DFT results

cubic CuSbF6 (space group Fm-3m), Sn-on-Sb substitution, 1-in-4 replacement by PET-OMat-S (machine-learned potential) => substitution energy -0.63 eV